Calculated properties

MoIrO₅ (Amm2) (under biaxial strain of +4.5% in the (001) plane, other dimensions fixed) was studied in DFT (PBE) (remark: doubtful), where its elastic strain energy equals 79.64 meV per atom. Within SevenNet-0+D3(BJ) (machine-learned potential), Ga₂In₂PSbAs₂ (C2) (+0.5% [010] uniaxial strain) is found to have an elastic strain energy of 0.089 meV per atom and a uniaxial stress (tension positive) of 0.221 GPa. ordered Zr₀.₅Ti₀.₅O₂ (I4̄m2) (under biaxial strain of +1.6% in the (001) plane) was studied in rigid-ion Morse (force field), where its elastic strain energy equals 8.225 meV per atom and its avg. in-plane stress (+ = tension) equals 6.222 GPa. NbTi₂HfN₄ (P2/m) (under +2.25% shear between [100] and [010]) was studied in PET-OMat-S (machine-learned potential), where its elastic strain energy equals 2.168 meV per atom and its shear component of the stress tensor equals 2.983 GPa. InSc₅N₆ (C2/m) (under biaxial strain of +1% in the (001) plane) was studied in DFT (PBE), where its elastic strain energy equals 2.585 meV per atom and its avg. in-plane stress (+ = tension) equals 3.615 GPa. Within DFT (PBE), ordered Hf₀.₅Zr₀.₅O₂ (Pc) (under biaxial strain of +0.75% in the (100) plane) is found to have an elastic strain energy of 1.429 meV per atom and an avg. in-plane stress (+ = tension) of 2.824 GPa. Al₃In₃N₅P (P3m1) (under biaxial strain of +1.5% in the (0001) plane) was studied in r2SCAN meta-GGA, where its elastic strain energy equals 5.053 meV per atom and its avg. in-plane stress (+ = tension) equals 3.803 GPa. SiO₂ (C2) (under biaxial strain of +1% in the (001) plane) was studied in DFT (PBE), where its elastic strain energy equals 1.106 meV per atom and its avg. in-plane stress (+ = tension) equals 1.199 GPa. Nb₃TaC₃ (R3m) (under biaxial strain of +0.5% in the (0001) plane) was studied in MACE-MPA-0 (machine-learned potential), where its elastic strain energy equals 0.979 meV per atom and its avg. in-plane stress (+ = tension) equals 2.487 GPa. AgW₃ (P2/m) (under biaxial strain of +0.5% in the (001) plane) was studied in MACE-MPA-0 (machine-learned potential), where its elastic strain energy equals 0.894 meV per atom and its avg. in-plane stress (+ = tension) equals 1.765 GPa. Zn3Ga (Immm) (+2% biaxial strain in the (001) plane) was studied in DFT (PBE) (remark: doubtful), where its elastic strain energy equals 3.778 meV per atom. In₂Sc₂YN₅ (R3m) (+1.5% uniaxial deformation along [11̄00], cell otherwise fixed) was studied in SevenNet-l3i5+D3(BJ) (machine-learned potential), where its elastic strain energy equals 2.830 meV per atom and its uniaxial stress (tension positive) equals 4.745 GPa. Within PET-OMat-S (machine-learned potential), NiPdSi₂ (Pmm2) (-2.25% uniaxial deformation along [001], cell otherwise fixed) (remark: doubtful) is found to have an elastic strain energy of 6.628 meV per atom and a uniaxial stress (tension positive) of -7.780 GPa. Within rigid-ion Morse (force field), GeSi₂O₆ (C2) (under biaxial strain of -3% in the (001) plane) is found to have an elastic strain energy of 6.098 meV per atom and an avg. in-plane stress (+ = tension) of -2.511 GPa. Within GFN1-xTB (tight binding), ordered Si₀.₅Ge₀.₅ (Cm) (under +4.5% shear between [010] and [001]) is found to have an elastic strain energy of 5.205 meV per atom and a shear component of the stress tensor of 1.598 GPa. A freestanding sheet of ordered ZrS₀.₂₅Se₁.₇₅ (biaxially strained in plane by +1.5%) was studied in DFT (PBE), where its elastic strain energy equals 4.443 meV per atom and its mean in-plane stress (σ_xx + σ_yy)/2 (negative in compression) equals 1.110 N/m. 3C-SiC (under +1.5% shear between [001] and [110]) was studied in MEAM (force field), where its elastic strain energy equals 0.986 meV per atom and its shear component of the stress tensor equals 2.041 GPa. Y₃C₂Br (P3̄m1) (under biaxial strain of +1.5% in the (0001) plane) was studied in optB88-vdW, where its elastic strain energy equals 5.865 meV per atom and its avg. in-plane stress (+ = tension) equals 3.126 GPa. one-dimensional long-period superstructure Cu₃Pd (P4/mmm) (under +5.4% shear between [001] and [100]) was studied in MACE-MPA-0 (machine-learned potential), where its elastic strain energy equals 9.796 meV per atom and its shear component of the stress tensor equals 4.512 GPa. Bi₂Te₃ (R3̄m) (under biaxial strain of -1.5% in the (0001) plane) was studied in PET-OMAD-S+D3(BJ) (machine-learned potential), where its elastic strain energy equals 2.144 meV per atom and its avg. in-plane stress (+ = tension) equals -0.769 GPa. Within MACE-MPA-0 (machine-learned potential), CrNaO₂ (C2/m) (under biaxial strain of -4.5% in the (001) plane) (remark: doubtful) is found to have an elastic strain energy of 48.58 meV per atom and an avg. in-plane stress (+ = tension) of -17.50 GPa. Within PET-OMat-S (machine-learned potential), ZrTi5N6 (C2/m) (-2% biaxial strain in the (001) plane) is found to have an elastic strain energy of 14.26 meV per atom and an avg. in-plane stress (+ = tension) of -11.84 GPa. TiAlSnLaO₆ (F4̄3m) (-1.2% [001] uniaxial strain) was studied in PET-OMAD-S (machine-learned potential), where its elastic strain energy equals 1.363 meV per atom and its uniaxial stress (tension positive) equals -3.197 GPa. Within DFT (PBEsol), Cd2ZnS2Se (Imm2) (-2.4% biaxial strain in the (010) plane) is found to have an elastic strain energy of 8.770 meV per atom and an avg. in-plane stress (+ = tension) of -2.354 GPa. Within MACE-MPA-0 (machine-learned potential), Ti3Ta3Al2C4 (P-3m1) (+1.2% biaxial strain in the (0001) plane) is found to have an elastic strain energy of 4.821 meV per atom and an avg. in-plane stress (+ = tension) of 4.859 GPa. Within PET-MAD-S 1.6 (machine-learned potential), ZnHgSeTe (R3m) (under biaxial strain of -3% in the (101̄0) plane) is found to have an elastic strain energy of 12.97 meV per atom and an avg. in-plane stress (+ = tension) of -2.462 GPa. SnTiBa₂O₆ (Amm2) (+1% [001] uniaxial strain) was studied in DFT (PBE), where its elastic strain energy equals 0.605 meV per atom and its uniaxial stress (tension positive) equals 1.632 GPa. Within DFT (PBE), zinc-blende GaAs (F-43m) (-1.5% biaxial strain in the (001) plane) is found to have an elastic strain energy of 3.646 meV per atom and an avg. in-plane stress (+ = tension) of -1.668 GPa. PbSi5N8 (R-3m) (-1.5% biaxial strain in the (0001) plane) was studied in GFN1-xTB (tight binding), where its elastic strain energy equals 6.578 meV per atom and its avg. in-plane stress (+ = tension) equals -7.393 GPa. Within rev-vdW-DF2, Ge2Si (P3m1) (+4.5% biaxial strain in the (0001) plane, other dimensions held) is found to have an elastic strain energy of 43.88 meV per atom and an avg. in-plane stress (+ = tension) of 6.075 GPa. Within PET-OMat-S (machine-learned potential), Co₂Rh (C2/m) (-3% [010] uniaxial strain) is found to have an elastic strain energy of 7.378 meV per atom and a uniaxial stress (tension positive) of -6.981 GPa. rocksalt ScN (+1% [001] uniaxial strain) was studied in RPBE, where its elastic strain energy equals 0.997 meV per atom and its uniaxial stress (tension positive) equals 2.801 GPa.